Calculations on an O atom (bonded to 2 In and 1 Ga; 2.39 Å from the defect) at interstitial H (charge -1; as H on metal; nearest metals In at 1.8 Å, Ga at 2.1 Å, In at 2.7 Å, In at 2.9 Å and In at 3.3 Å) in amorphous In-Ga oxide (In:Ga = 3:1) with LAK on r2SCAN geometries (remark: such values missed their lab check; a learned potential made the glass; usually not the lowest form at this charge) yield an oxygen-17 quadrupolar coupling C_Q of 3.33 MHz.

Calculations on a foreign Bi atom on the (110) crystal face of cubic Mo (molybdenum) (Im-3m) (surface: vicinal (5 4 -1), unreconstructed, step direction: [1-11], terrace width: 11.5 Å, coverage: 1 Bi per 8.1 Å of step, site: step-attached adatom) with PBEsol (remark: converged only to about 0.04 eV) yield a work function minus that of the bare surface of -0.02 eV.

With r²SCAN, we obtain for Mg at the Σ7 (0001) twist grain boundary in hcp Ru (solute coverage of one atom per 1.33 nm²) (remark: not checked against measurements) a solute segregation energy at the fracture surface, lowest-energy site of both surfaces, relative to a substitutional site in bulk Ru (negative means attraction to the surface) of -1.80 eV.

With r2SCAN+rVV10, we obtain for the band of the O-H stretch of OH bonded to Hf (one mode per cell) at the reacting site after the step O-H* + O-Hf(OH)3* → (O)2Hf(OH)2* + H2O (earlier: HfCl4 binds at O-H and loses Cl as HCl, then H2O replaces the grafted group's Cl with OH, releasing HCl (three times)) on hydroxylated α-Al₂O₃(0001) (15.3 bridging OH/nm²) (computational cell 1.4 nm² in area) (remark: the product may have lower forms) a mean length of the bonds involved in the stretch of 0.959 Å and a bond-projected interatomic force constant in Cartesian coordinates of 51.4 eV/Å².

With r2SCAN+rVV10, we obtain for the band of the Zn-O stretch of O bonded to Mo and Zn (2 modes per cell) at the reacting site after the step O-H* + MoO2Cl2 → O-MoO2Cl* + HCl on hydroxylated (0001) surface of wurtzite ZnO with 5.6 bridging OH groups per nm² (computational cell 1.1 nm² in area) (remark: such values missed their lab check in r2SCAN+rVV10; the slab has an unscreened polarization field; the product may have lower forms) a harmonic band position averaged over modes with intensities as weights of 424 cm⁻¹ and a harmonic freq. (deuterated, H → D) of 424 cm⁻¹.

With r2SCAN+rVV10, we obtain for antimony cluster (n = 6) on a bare TaC(100) substrate (most stable isomer lying flat on the surface) a d_min(Sb-Sb) in the cluster of 2.84 Å, a shortest interatomic distance to C in the surface of 2.19 Å, a net Bader charge of the cluster of -0.84 e, a sum of the Hirshfeld spin moments of the cluster atoms of 0.0 μB and a binding energy of the cluster to the surface, relative to the free cluster in the same frozen geometry (positive if bound) of 10.87 eV.

Calculations on a Ga atom (with a share of the trapped electrons; neighbours O at 1.85, 2.00 and 2.00 Å; nearest metal Ga at 2.47 Å; 1.76 Å from the defect) at an O vacancy with one H 3.5 Å away (charge -1; as H on metal; the missing O was bonded to 2 Ga and 1 Zn; the metals nearest to the vacant site are Ga at 1.3 Å, Ga at 1.8 Å, Zn at 2.1 Å, Ga at 3.2 Å and Ga at 3.5 Å) in amorphous Ga-Zn oxide (Ga:Zn = 2:1) with HSE06 ΔSCF on r2SCAN geometries (remark: not checked against measurements; a learned potential made the glass; metals trap two of the electrons; without the cell's charged background, about 0.2 eV higher per unit of positive charge) yield a Ga 2p BE shift vs. mean Ga BE of the defect-free film of -0.44 eV.

Calculations on the reaction HCl(g) → Cl(surface) + 1/2 H2(g) on Cl-covered Au(111) at a coverage of 20.6 Cl atoms/nm², starting from the clean surface (periodic surface cell, 0.87 nm² in area) with r2SCAN+rVV10 (remark: this method missed its lab check; a lower structure may exist; a rebuilt layer, which a real surface needn't reach) yield an avg. reaction energy, zero to current coverage of 0.21 eV.

Calculations on gaseous LaEtCl2 (name: dichloro(ethyl)lanthanum) with binary-encounter-Bethe (BEB) theory on G0W0 levels//ωB97X-D3(BJ) (remark: not checked against measurements) yield a total electron-impact ionization cross section at 70 eV of 19.2 Å², a total electron-impact ionization cross section at 100 eV of 18.2 Å², a total electron-impact ionization cross section at 200 eV of 13.9 Å², a total electron-impact ionization cross section at 500 eV of 7.94 Å² and a total electron-impact ionization cross section at 1000 eV of 4.75 Å².

With RPBE on r2SCAN geometries, we obtain for Au in solid solution in hexagonal TaN (tantalum mononitride) (P-6m2) (chemical-potential range limited by precipitation of the pure elements or by vacancies forming spontaneously, without other compounds as competing phases) (remark: not checked against measurements) an activation energy for interstitial diffusion at equilibrium under Ta-rich conditions, referenced to the most stable site of 10.34 eV and an activation energy for interstitial diffusion at equilibrium under N-rich conditions, referenced to the most stable site of 12.23 eV.

Calculations on a freestanding NW (wire axis ∥ [001], D = 0.98 nm) of orthorhombic AlCu₃ (Pmmn) (a shorter than b, 28 atoms per repeat, as Al₇Cu₂₁, 300 K, current along the wire) with RPBE on rescaled r2SCAN geometries (remark: not checked against measurements; very sensitive to the Fermi level) yield a ballistic-limit conductance (chemical potential shift Δμ = -0.2 eV) of 6.41 G₀, a ballistic-limit conductance (chemical potential shift Δμ = -0.1 eV) of 7.94 G₀, a ballistic-limit conductance (chemical potential shift Δμ = +0.1 eV) of 6.27 G₀ and a ballistic-limit conductance (chemical potential shift Δμ = +0.2 eV) of 6.50 G₀.

With HISS, we obtain for an O monovacancy in α-stannous oxide (P4/nmm) (net spin moment: 1 μB for charge +1, 0 μB for charge 0) (remark: one charge is never the lowest (negative U); such values missed their lab check) a vertical transition energy for radiative electron capture, initial charge state +1 of 0.13 eV and a vertical photoionisation energy for hole release from charge state +1 of 0.82 eV.

With r2SCAN+rVV10 on rev-vdW-DF2 geometries, we obtain for an ordered monolayer of the phosphonic acid C4H11O3P (R-PO(OH)2 → RPO3H* + H*, R = butyl, H* on a surface anion) on clean AlN(10-10) (Γ = 4.32 molecules nm⁻², 2/cell) (remark: not checked against measurements; protons moved, so the layer isn't quite the equation's product; the molecules pull a cation off the surface, and may etch it) a reaction energy per molecule relative to the uncoated surface and gas-phase molecules (negative = favorable) of -6.29 eV.

Calculations on the reaction Al(CH3)3F* → Al(CH3)3* + F* on Al-terminated D023-ZrAl3(110) with harmonic transition-state theory on rev-vdW-DF2 (remark: this method missed its lab check on barriers) yield a log10 k_fwd (s⁻¹) at 200 °C of 1.7, a log10 k_fwd (s⁻¹) at 300 °C of 3.5, a log10 k_fwd (s⁻¹) at 400 °C of 4.8 and a log10 of the reverse reaction rate per site in s⁻¹ at unit coverages and 300 °C of 2.0.

Calculations on the reaction GeH4(g) + Cl* → GeH3* + HCl(g) (exchange with a surface group; the two bonds swap partners) at a surface Ge atom on Ge(001)-(2×1)-Cl surface (slab model with a 2.56 nm² lateral cell) with HSE06-D3(BJ)//r2SCAN+rVV10 (remark: not checked against measurements) yield an adsorption energy before reaction (negative if bound) of -0.18 eV, a reaction energy ΔE, separated reactants → separated products of -0.12 eV, a product-complex energy relative to the separated reactants (products adsorbed, not yet desorbed) of -0.22 eV and a product desorption energy of 0.11 eV.

With rev-vdW-DF2, we obtain for the reaction Rh(MeCp)* + H* → Rh* + MeCpH* on Rh(100) (MeCpH: 1-methylcyclopentadiene) (remark: this method missed its lab check; a ligand is bound by another atom than usual; an adsorbate's ring lies on the surface, and has nearly left its metal; the saddle is only one stage's, and another may be higher; the barrier may be far too high, as the path may not begin at the reactant's lowest pose; DFT didn't follow the whole path) an activation barrier with respect to the separately adsorbed reactants of 1.42 eV.

Calculations on the band of the O-H stretch of OH bonded to Hf (the highest in wavenumber of 3 such; one mode per cell) at the reacting site before the step Hf-O-H* + Ti(OMe)4 → Hf-O-Ti(OMe)3* + MeOH (earlier: HfCl4 binds at O-H and loses Cl as HCl, then H2O replaces the grafted group's Cl with OH, releasing HCl (three times)) on hydroxylated α-cristobalite SiO₂(101) (single silanols, 4.9 OH/nm²) (computational cell 1.6 nm² in area) with r2SCAN+rVV10 (remark: not checked against measurements) yield an infrared band strength per cell for out-of-plane polarisation of 100 km/mol.

Calculations on Pt substituting for Ga in 3C-gallium(III) phosphide (charge +1, spin 1, about Cs symmetry, nucleus: P with 1 Pt at 2.34 Å and 3 Ga at 2.38 to 2.39 Å, 2.34 Å from the atom with the most spin) with r2SCAN on HSE06 geometries (remark: the ground state is unsure) yield a ∫(ρ↑ − ρ↓) dV over the atom's Voronoi cell of 0.269 electrons.

Calculations on gaseous CrO2(OH)(OiPr) (name: hydroxo(isopropoxo)dioxochromium) with PBE0-D3(BJ)//ωB97X-D3(BJ) (remark: not checked against measurements; the double hybrid and the other functionals disagree; the ion is at best metastable) yield a first adiabatic ionization energy of 9.79 eV.

With optB88-vdW//rev-vdW-DF2, we obtain for Al(N(CH₃)₂)Cl₂(ads) on Ni₂Al₃(10-11) with outermost Al layer (remark: the same calculation in rev-vdW-DF2 missed its lab check on binding energies) a Gibbs free energy change on adsorption (harmonic) at 200 °C and 10 Pa of -1.56 eV, a Gibbs free energy change on adsorption (harmonic) at 300 °C and 10 Pa of -1.27 eV and a Gibbs free energy change on adsorption (harmonic) at 400 °C and 10 Pa of -0.99 eV.

With B2GP-PLYP-D3(BJ)//ωB97X-D3(BJ), we obtain for the gas-phase dissociative electron attachment e⁻ + CoCp(NCMe) → CoCp⁻ + MeCN (NCMe: acetonitrile) (remark: not checked against measurements; a ground state's spin is unsure; spin-contaminated; a structure keeps a stray imaginary mode) a thermodynamic energy threshold E_thr at 0 K of 0.14 eV.

With r2SCAN+rVV10//rev-vdW-DF2, we obtain for the bond-breaking step that turns adsorbed CCH₂NH₂ into adsorbed CCHNH₂ plus hydrogen adatom on Co/Si-terminated CoSi₂(110) (remark: not checked against measurements) an energy of reaction with all species adsorbed separately of 0.29 eV.

Calculations on the band of the umbrella of CH3 bonded to Si (2 modes per cell) at the reacting site after the step SiMe3(NMe2) → SiMe3* + NMe2* on bare (0001) facet of β-phase Si₃N₄ (computational cell 1.5 nm² in area) with PBEsol (remark: such values missed their lab check in r2SCAN+rVV10; the product may have lower forms) yield a harmonic band position averaged over modes with intensities as weights of 1215 cm⁻¹.

Calculations on a complex of Nb substituting for Hf and Zr substituting for Hf in monoclinic hafnia (P2₁/c) (charge -1, spin 1, about C1 symmetry, nucleus: Hf with 7 O at 2.04 to 2.26 Å, 3.41 Å from the atom with the most spin) with r2SCAN on HSE06 geometries (remark: hardly checked against measurements for such a metal; the isotropic part lacks core polarization) yield an isotropic hyperfine coupling constant of ¹⁷⁷Hf of 5.14 MHz and a ¹⁷⁷Hf anisotropic hyperfine parameter b (A∥ = a + 2b) of -0.11 MHz.